Calculated properties

Calculations on cleavage along a (111) plane doped with Li at Rh sites in Rh (Fm3̄m, No. 225) (Li areal density 4.0 nm⁻², i.e. 1 per 4 in-plane primitive cells, uncharged cell, interlayer spacing 2.19 Å at the cut) with r2SCAN meta-GGA (remark: this method missed its lab check) yield a change in the relaxed work of separation per Li atom (its segregation energy from the crystal to the new surface, negative if it embrittles) of -0.36 eV and a relative change in the relaxed work of separation (from the pure crystal's) of -5.1 %.
With HSE06 on r2SCAN geometries, we obtain for (101̄0) cleavage through a layer of interstitial Li in AlN (P6₃mc, No. 186) (hexagonal wurtzite, lithium sheet concentration 1.62 atoms per nm² or 1 for every 4 primitive 2D cells, uncharged cell, split between atomic planes spaced 1.79 Å, each surface exposing both Al and N) (remark: not checked against measurements; may depend on the slab's thickness) a change in the relaxed work of separation per Li atom (its segregation energy from the crystal to the new surface, negative if it embrittles) of -4.68 eV, a relative change in the relaxed work of separation (from the pure crystal's) of -26.0 % and a relaxed work of separation (both faces together) of 3.46 J/m².
With PBEsol on rescaled r2SCAN geometries, we obtain for cleavage along a (111) plane doped with Li at Al sites in Al (Fm3̄m, No. 225) (Li areal density 3.63 nm⁻², i.e. 1 per 4 in-plane primitive cells, uncharged cell, interlayer spacing 2.30 Å at the cut) (remark: the same calculation in r2SCAN missed its lab check) a change in the relaxed work of separation per Li atom (its segregation energy from the crystal to the new surface, negative if it embrittles) of -0.22 eV and a relative change in the relaxed work of separation (from the pure crystal's) of -6.6 %.